When thallium manganese chloride in Pnma, orthorhombic is calculated with r²SCAN+U+rVV10, the elastic constant (C44) is 14.7 GPa, the elastic constant (C55) is 12.5 GPa and the elastic constant (C66) is 20.1 GPa.